Computed values

Crystal	Symmetry	Case	Theory	Result
Mo₂N	Pmmn	neutral N vacancy, 24-atom cell, N-rich	PBEsol	formation energy 1.8 eV
SrMg2InSn	I4mm	(100) surface, 11.7 Å film	AM05	density of states within about 0.2 eV of the Fermi level 0.317 states/eV per atom